{"formula": "ordered Sn0.5Ge0.5Te", "sg": "No. 123", "case": "ε_biax = +1% in the (001) plane", "xc": "vdW-DF2", "cell volume per atom [Å³ per atom]": 36}
{"formula": "In5BN6", "sg": "P3m1", "xc": "DFT (r2SCAN)", "cell volume per atom [Å³ per atom]": 14}
{"formula": "Ge2BiSbTe5", "sg": "No. 1", "case": "ordering with P1 symmetry, 67% of pairs unlike", "xc": "DFT (PBEsol)", "cell volume per atom [Å³ per atom]": 30}
{"formula": "Ag9InSnSb", "sg": "No. 99", "xc": "DFT (PBE)", "cell volume per atom [Å³ per atom]": 19}